ScPt2Al intermetallic in P63/mmc, no. 194 by r²SCAN -> D_calc 11.31 g/cm3, formation energy ΔE_cp relative to the most competing phases 15 meV/atom, E_coh 5.99 eV atom⁻¹, total density of states (TDOS) at E_F 0.64 per eV per atom
hexagonal CdS by GGA-PBE -> D_calc 4.61 g/cm3, formation energy ΔE_cp relative to the most competing phases -379 meV/atom, E_coh 2.56 eV atom⁻¹ [experiment: density = 4.82 g/cm³ (300 K), cohesive energy = 131.6 kcal/mol]
sodium vanadium oxide NaV2O4 in P21/m, no. 11 by r2SCAN+U -> D_calc 3.76 g/cm3, formation energy ΔE_cp relative to the most competing phases 35 meV/atom
CoOs3Ir6 intermetallic in P4/nmm, no. 129 by r²SCAN -> D_calc 21.31 g/cm3, E_coh 7.15 eV atom⁻¹, total density of states (TDOS) at E_F 0.79 per eV per atom
Li2Al in F-43m by r²SCAN -> D_calc 1.25 g/cm3, formation energy ΔE_cp relative to the most competing phases 248 meV/atom, E_coh 2.17 eV atom⁻¹, total density of states (TDOS) at E_F 0.56 per eV per atom
Bi in I4/mcm, no. 140 by r2SCAN+rVV10 -> D_calc 10.89 g/cm3, formation energy ΔE_cp relative to the most competing phases 114 meV/atom, E_coh 2.43 eV atom⁻¹, total density of states (TDOS) at E_F 0.52 per eV per atom [experiment: Bi (A7, R-3m): density = 9.8 g/cm³ (293 K); Bi (R-3m): cohesive energy = 208 kJ/mol, or 2.16 eV per atom (enthalpy of atomization)]
Lu2Hf3O9 in Cm by r²SCAN -> D_calc 10.04 g/cm3, formation energy ΔE_cp relative to the most competing phases 47 meV/atom
NaMnZnAs2 in I-4m2 by r²SCAN -> D_calc 4.62 g/cm3, formation energy ΔE_cp relative to the most competing phases 60 meV/atom, E_coh 2.75 eV atom⁻¹, total density of states (TDOS) at E_F 0.21 per eV per atom
lithium lead fluoride Li2PbF6 in P-31m, no. 162 by GGA-PBE -> D_calc 5.15 g/cm3, formation energy ΔE_cp relative to the most competing phases -81 meV/atom, E_coh 3.87 eV atom⁻¹
nickel manganese technetium oxide NiMnTc2O6 in R3, no. 146 by r2SCAN+U -> D_calc 6.17 g/cm3, formation energy ΔE_cp relative to the most competing phases 19 meV/atom
Hg4O2BrF in Cc by r2SCAN+rVV10 -> D_calc 9.75 g/cm3, formation energy ΔE_cp relative to the most competing phases 24 meV/atom, E_coh 2.05 eV atom⁻¹
chromium hafnium tantalum oxide CrHfTaO6 in P312, no. 149 by GGA-PBE -> D_calc 8.13 g/cm3, E_coh 6.93 eV atom⁻¹
Sm2ZrS5 in Pnma by r²SCAN -> D_calc 5.43 g/cm3, formation energy ΔE_cp relative to the most competing phases -37 meV/atom
lithium mercury palladium oxide Li2HgPd2O4 in C2/m, no. 12 by r²SCAN -> D_calc 7.13 g/cm3, formation energy ΔE_cp relative to the most competing phases 80 meV/atom, E_coh 3.59 eV atom⁻¹
Y3HgGa5 intermetallic in P-62m, no. 189, spin-restricted by r²SCAN -> D_calc 6.99 g/cm3, E_coh 3.69 eV atom⁻¹, total density of states (TDOS) at E_F 0.49 per eV per atom
Cs2La3YCl14 in Cmcm by r2SCAN+rVV10 -> D_calc 3.61 g/cm3, formation energy ΔE_cp relative to the most competing phases 48 meV/atom, E_coh 4.56 eV atom⁻¹
Gd2CBr in P63/mmc, no. 194 by r2SCAN+rVV10 -> D_calc 7.96 g/cm3, formation energy ΔE_cp relative to the most competing phases -60 meV/atom, E_coh 5.59 eV atom⁻¹, total density of states (TDOS) at E_F 0.25 per eV per atom
titanium tungsten oxide TiW3O8 in P1, no. 1 by r²SCAN -> D_calc 9.19 g/cm3, formation energy ΔE_cp relative to the most competing phases 60 meV/atom, E_coh 6.62 eV atom⁻¹, total density of states (TDOS) at E_F 0.36 per eV per atom
zinc cobalt oxide ZnCoO2 in P3m1, no. 156 by r2SCAN+rVV10 -> D_calc 5.58 g/cm3, formation energy ΔE_cp relative to the most competing phases 81 meV/atom, E_coh 4.47 eV atom⁻¹
TiPtBe intermetallic in Pnma, no. 62 by r²SCAN -> D_calc 10.25 g/cm3, E_coh 5.49 eV atom⁻¹, total density of states (TDOS) at E_F 0.60 per eV per atom
SBrCl3 in I-43m, no. 217 by r2SCAN+D4 -> D_calc 2.54 g/cm3, formation energy ΔE_cp relative to the most competing phases 31 meV/atom
Ba2Cs3As2I in P4/nmm, no. 129 by GGA-PBE -> D_calc 3.87 g/cm3, E_coh 2.58 eV atom⁻¹
barium rhodium tin germanide BaRh2SnGe in I4mm, no. 107 by r²SCAN -> D_calc 7.74 g/cm3, E_coh 4.75 eV atom⁻¹, total density of states (TDOS) at E_F 0.25 per eV per atom
Mo7Rb3S14F3 in P-1, no. 2 by r2SCAN+rVV10 -> D_calc 4.25 g/cm3, formation energy ΔE_cp relative to the most competing phases 50 meV/atom, E_coh 4.71 eV atom⁻¹
LuMnAl in P4122 by r²SCAN -> D_calc 7.60 g/cm3, formation energy ΔE_cp relative to the most competing phases -17 meV/atom, E_coh 4.11 eV atom⁻¹, total density of states (TDOS) at E_F 0.88 per eV per atom
Fe3Sr2O6Te in I4/mmm, no. 139 by r²SCAN -> D_calc 3.98 g/cm3, formation energy ΔE_cp relative to the most competing phases 8 meV/atom, E_coh 5.12 eV atom⁻¹
iridium copper germanide IrCuGe4 in I4/mcm, no. 140 by r²SCAN -> D_calc 7.95 g/cm3, formation energy ΔE_cp relative to the most competing phases 223 meV/atom, E_coh 4.33 eV atom⁻¹, total density of states (TDOS) at E_F 0.21 per eV per atom
promethium oxide Pm2O3 in R-3c, no. 167 by r²SCAN -> D_calc 6.93 g/cm3, formation energy ΔE_cp relative to the most competing phases 49 meV/atom [experiment: Pm2O3 (phase not stated): density = 7.3 g/cm³]
vanadium oxide VO in Cmcm, no. 63 by r2SCAN+U+rVV10 -> D_calc 5.61 g/cm3 [experiment: VO (Fm-3m): density = 5.758 g/cm³]
Li3B4N5 in Cm by r²SCAN -> D_calc 2.10 g/cm3, E_coh 5.47 eV atom⁻¹
rubidium iron titanium oxide RbFeTi3O8 in Cm, no. 8 by r2SCAN+U -> D_calc 4.41 g/cm3, formation energy ΔE_cp relative to the most competing phases 14 meV/atom
barium bismuth tantalum oxide Ba2BiTaO6 in R-3, no. 148 by r²SCAN -> D_calc 8.00 g/cm3, formation energy ΔE_cp relative to the most competing phases 10 meV/atom, E_coh 5.91 eV atom⁻¹